Computed values

gaseous AgCl(NMe3)
functional: PBE0-D3(BJ)
Ag-Cl bond length (central atom to ligand): 2.272 angstrom
Ag-N bond length (central atom to ligand): 2.185 angstrom
IAO atomic charge at the Ag centre: 0.50 e
net atomic charge of the central silver atom by Bader partitioning: 0.45 e

gaseous AgCl(CNMe), CNMe: methyl isocyanide
functional: PBE0-D3(BJ)
Ag-Cl bond length (central atom to ligand): 2.271 angstrom
Ag-C bond length (central atom to ligand): 2.009 angstrom
IAO atomic charge at the Ag centre: 0.57 e
net atomic charge of the central silver atom by Bader partitioning: 0.49 e

gaseous AgCl(PH3), name: chloro(phosphine)silver
functional: ωB97X-D3(BJ)
d(Ag–Cl): 2.286 angstrom
d(Ag–P): 2.318 angstrom
∠Cl–Ag–P: 180 °